Computed values

According to rev-vdW-DF2//r²SCAN+rVV10, the reaction N-H* + Hf(NMe2)4 → N-Hf(NMe2)3* + HNMe2 (Hf(NMe2)4 = tetrakis(dimethylamido)hafnium) at a full inhibitor layer of 1,2-ethanedithiol (bound by ethanedithiol + NH2* → C2H5S2* + NH3; 3.4 per nm²) on amorphous Si3N4 with 4.3 NH2 and 4.3 NH per nm² (1.16 nm² cell) (remark: not checked against measurements; an unconfirmed saddle; its edge-sharing tetrahedra may be unusually reactive; one patch of a glass that a learned potential made; the reference layer relaxed to a lower form; the slab has a lower form) has a transition-state energy (relative to the separated reactants) of 1.49 eV, an activation barrier (from the adsorbed state) of 2.20 eV and a shift of the transition-state energy by the inhibitor (inhibited less uninhibited surface, each at its best site) of 2.12 eV.

At the HSE06-D3(BJ)//r²SCAN+rVV10 level, the reaction RuEt(CO)2* + H2 → RuH(CO)2* + C2H6 on amorphous HfO2 with 6.7 OH per nm², carrying the product of O-H* + RuCpEt(CO)2 → O-RuEt(CO)2* + CpH (surface cell area 1.19 nm²) (remark: not checked against measurements; one patch of a glass that a learned potential made; the precursor's own reaction is doubtful) shows a transition-state energy (relative to the separated reactants) of 0.33 eV, a largest barrier from a minimum on the path itself of 0.27 eV, a reaction energy (from the separated reactants to the adsorbed products) of -0.82 eV and a reaction energy (from the separated reactants to the separated products) of -0.80 eV.

At the optB88-vdW//r²SCAN+rVV10 level, the reaction TiI4 → TiI3* + I* at a full inhibitor layer of aniline (bound by aniline → C6H6N* + ½ H2; 4.5 per nm²) on clean TiN (100) facet (surface cell area 1.78 nm²) (remark: not checked against measurements; an unconfirmed saddle) shows a transition-state energy (relative to the separated reactants) of 1.48 eV, an activation barrier (from the adsorbed state) of 2.12 eV and a shift of the transition-state energy by the inhibitor (inhibited less uninhibited surface, each at its best site) of 4.78 eV.

According to optB88-vdW//r²SCAN+rVV10, the reaction Ru(tmm)(CO)3 → Ru(tmm)(CO)2* + CO* (Ru(tmm)(CO)3 = tricarbonyl(trimethylenemethane)ruthenium) at a full inhibitor layer of butanoic acid (bound by nPrCOOH → C4H7O2* + ½ H2; 6.1 per nm²), less one molecule per cell, on clean Cu(111) surface (surface cell area 1.48 nm²) (remark: not checked against measurements; an unconfirmed saddle; the inhibitors move aside, over an unknown barrier) has a transition-state energy (relative to the separated reactants) of 2.03 eV, an activation barrier (from the adsorbed state) of 2.57 eV and a shift of the transition-state energy by the inhibitor (inhibited less uninhibited surface, each at its best site) of 2.07 eV.

At the optB88-vdW//r²SCAN+rVV10 level, the reaction O-[C3H9Si]* + AlHMe2 → O-AlHMe* + [C3H9Si]Me (AlHMe2 = hydridodimethylaluminium) at a full inhibitor layer of (dimethylamino)trimethylsilane (bound by SiMe3(NMe2) + H* → SiC3H9* + C2H7N; 2.8 per nm²) on a-SiO2 with an OH site density of 4.1 sites/nm² (surface cell area 1.45 nm²) (remark: not checked against measurements; one patch of a glass that a learned potential made; the slab has a lower form) shows a transition-state energy (relative to the separated reactants) of 0.56 eV, an activation barrier (from the adsorbed state) of 1.35 eV, a reaction energy (from the separated reactants to the adsorbed products) of -0.65 eV and a reaction energy (from the separated reactants to the separated products) of -0.93 eV.

According to RPBE//r²SCAN+rVV10, the reaction C3H7O* + H2 → iPrOH + H* at a full inhibitor layer of isopropanol (bound by iPrOH → C3H7O* + ½ H2; 3.8 per nm²) on bare Ru(0001) (1.57 nm² cell) (remark: r2SCAN+rVV10 missed its lab check on layers' densities and losses; a lower path may exist) has a transition-state energy (relative to the separated reactants) of 0.44 eV.

According to optB88-vdW//r²SCAN+rVV10, the reaction MoO2Br2 → MoOBr2* + O* at a full inhibitor layer of acetylacetone (enol) (bound by Hacac → C5H7O2* + ½ H2; 3.3 per nm²) on clean Mo(110) surface (surface cell area 1.54 nm²) (remark: not checked against measurements; the top may be a constrained point on the way into the layer) has a transition-state energy (relative to the separated reactants) of -0.15 eV and a shift of the transition-state energy by the inhibitor (inhibited less uninhibited surface, each at its best site) of 4.80 eV.

At the r²SCAN+rVV10 level, the reaction [C4H9S]* + Hf(OtBu)4 → OtBu* + [C4H9S]Hf(OtBu)3 (Hf(OtBu)4 = tetrakis(tert-butoxo)hafnium) at a full inhibitor layer of butanethiol (bound by BuSH → C4H9S* + ½ H2; 6.1 per nm²), less one molecule per cell, on clean W(110) surface (surface cell area 1.48 nm²) (remark: not checked against measurements; from a constrained structure, not a true saddle; the reference layer relaxed to a lower form) shows a transition-state energy (relative to the separated reactants) of 7.83 eV and an activation barrier (from the adsorbed state) of 8.77 eV.